With r2SCAN+rVV10, we obtain for the point defect Ag(Nb) (6-fold site) in Ba5Nb4O15 (P-3m1) (substitution level 1/4) a substitution energy of 12.61 eV.

With r2SCAN+SOC, we obtain for the point defect Mg(Nb) (11-fold site) in Nb5Si3 (Fmmm) (substitution level 1/20) (remark: doubtful: it includes the strain energy of another functional's geometry) a substitution energy of 1.72 eV.

With rVV10, we obtain for the point defect Se(S) (4-fold site) in Sc3S4 (P-1) (substitution level 1/16) (remark: doubtful: it includes the strain energy of another functional's geometry) a substitution energy of 0.73 eV.

With PET-OMat-S (machine-learned potential), we obtain for the point defect Ag(In) (site 1 of 2) in Au4In3Sb (I4/mmm) (substitution level 1/12) a substitution energy of 0.69 eV.

Calculations on Br substituting for O (next to 2 Li and 1 Ta) in LiTaO3 (Cmcm) (1 in 18) with DFT (PBEsol) yield a substitution energy of 3.86 eV.

With DFT (PBEsol), we obtain for the point defect W(Sc) in ScVFe4 (F-43m) (substitution level 1/4) (remark: doubtful) a substitution energy of 0.70 eV.

With DFT (PBEsol), we obtain for the point defect Te(S) (site 2 of 4) in a sheet of TaMo3S4Se4 (substitution level 1/12) a substitution energy of 1.17 eV.

Calculations on the point defect Si(B) in AlB3N4 (P-43m) (substitution level 1/12) with DFT (r2SCAN) yield a substitution energy of 2.80 eV.